{"compound": "gas-phase reaction SbH2(SH) → SbH + H2S", "method": "PBE0-D3(BJ)", "remark": "not checked against measurements; the products need a change of spin", "activation enthalpy at 298 K (one step) [kJ/mol]": 163.5, "activation entropy at 298 K and 1 bar (one step) [J/(mol K)]": 4}
{"compound": "gas-phase reaction WOBr4 + H2 → W(O)HBr3 + HBr", "method": "r²SCAN-D4//PBE0-D3(BJ)", "remark": "not checked against measurements", "activation enthalpy at 298 K (one step, from separated reactants) [kJ/mol]": 100.9}
{"compound": "bimolecular gas-phase abstraction step SiCl3 + AlF3 → SiCl3F + AlF2", "method": "PBE0-D3(BJ)//ωB97X-D3(BJ)", "remark": "the same calculation in ωB97M-V missed its lab check on activation energies; a lower saddle may exist", "activation enthalpy at 298 K (from separated reactants, doublet path) [kJ/mol]": 10.2}
{"compound": "exchange reaction BCl3(g) + SiH2I2(g) → BCl2I(g) + SiH2ClI(g)", "method": "PBE0-D3(BJ)//ωB97X-D3(BJ)", "remark": "not checked against measurements", "activation enthalpy at 298 K (from separated reactants, singlet path) [kJ/mol]": 108.1}
{"compound": "gas-phase reaction ZnH(OMe) → Zn + MeOH", "method": "CCSD(T)//PBE0-D3(BJ)", "remark": "not checked against measurements", "activation enthalpy at 298 K (one step) [kJ/mol]": 252.3}
{"compound": "gas-phase reaction CH3NHCH2CH2N(CH3)CH3 → CH3NHCHCH2 + HN(CH3)2", "method": "ωB97M(2)//PBE0-D3(BJ)", "remark": "the same calculation in ωB97M-V missed its lab check on main-group barriers", "activation enthalpy at 298 K (one step) [kJ/mol]": 260.8}
{"compound": "the gas-phase oxidative addition RhCl(PF3)2 + NH3 → RhH(NH2)Cl(PF3)2", "method": "ωB97M-V//ωB97X-D3(BJ)", "remark": "this method missed its lab check on activation energies", "activation enthalpy at 298 K (from separated reactants, singlet path) [kJ/mol]": 52.5}
{"compound": "the gas-phase protolysis CoCp(CO)2 + HCl → CoCl(CO)2 + CpH", "method": "r²SCAN-D4//ωB97X-D3(BJ)", "remark": "the same calculation in ωB97M-V missed its lab check on activation energies; the saddle lies below the separated products", "activation enthalpy at 298 K (from separated reactants, triplet path) [kJ/mol]": 87.9}